Q: What does r2SCAN+rVV10 give for AlSnTaO$_6$ (space group P4$_2$nm)?
A: The density ρ is 7.23 g/cm3, the formation energy ΔE$_{cp}$ relative to the most competing phases is 38 meV atom⁻¹ and the cohesion energy is 6.42 eV per atom.

Q: What does r2SCAN+rVV10 give for BBi (space group P-1)?
A: The mean atomic volume is 21.8 Å³ per atom.

Task: estimate the r2SCAN meta-GGA result for Ti$_3$WN$_6$ (space group Cm).
Answer: net spin moment 0.00 μB per atom

Q: What does r2SCAN+U give for Ni3HfO5 (space group P21/m)?
A: The calculated bandgap energy is 3.27 eV.

Q: What does r2SCAN+rVV10 give for the (001) face of Cs$_8$CrO$_5$(N$_3$)$_3$F (space group P1) (NSP calculation) (remark: perhaps lowered by a distortion)?
A: The surface energy is 0.29 J/m2.

Task: estimate the r2SCAN+U result for NiIn$_2$GeO$_6$ (space group P$\bar{3}$c1).
Answer: density ρ 5.85 g/cm3 and formation energy ΔE$_{cp}$ relative to the most competing phases 245 meV atom⁻¹

Task: estimate the r2SCAN meta-GGA result for Th$_2$C$_2$Sb (space group C2/c).
Answer: mean atomic volume 22.3 Å³ per atom

Q: What does r2SCAN+U give for La$_2$CuAlO$_6$ (space group R32)?
A: The shear modulus of elasticity is 79 GPa and the E-modulus is 208 GPa.

Q: What does r2SCAN meta-GGA give for Gd3Al5O12 (space group Ia-3d)?
A: The density ρ is 5.98 g/cm3, the formation energy ΔE$_{cp}$ relative to the most competing phases is -7 meV atom⁻¹ and the cohesion energy is 6.72 eV per atom.
Experiment gives it a density of 5.95 g/cm³ (garnet).

Q: What does r2SCAN meta-GGA give for GeTaO$_4$ (space group P2$_1$/m)?
A: The calculated min. direct gap is 2.38 eV.

Task: estimate the the learned potential PET-MAD, at its own relaxed structure and not DFT's result for NbAl (space group P4/mmm).
Answer: volume after relaxation with a machine learning potential 16.63 Å³ per atom, ML-potential energy of formation for structures optimised with the same potential -0.329 eV per atom and energy relative to competing phases from a machine-learning potential at its own optimized geometries 66 meV atom⁻¹

Q: What does HSE06+D3 give for C24H20O2N8S16 (space group P-1)?
A: The net spin moment is 0.00 μB per atom.

Task: estimate the r2SCAN meta-GGA result for AlTiTaO$_6$ (space group Pnc2).
Answer: net spin moment 0.00 μB per atom

Task: estimate the r2SCAN meta-GGA result for Fe$_2$CuGe (space group P4/mmm).
Answer: density ρ 8.34 g/cm3, formation energy ΔE$_{cp}$ relative to the most competing phases 33 meV atom⁻¹, cohesion energy 4.29 eV per atom and DOS at E$_F$ 0.44 per eV per atom

Task: estimate the r2SCAN meta-GGA result for GeNbO (space group C2/m).
Answer: mean atomic volume 15.1 Å³ per atom

Q: What does r2SCAN+U give for Ca$_4$NiO$_5$ (space group Pmn2$_1$)?
A: The mean atomic volume is 12.8 Å³ per atom.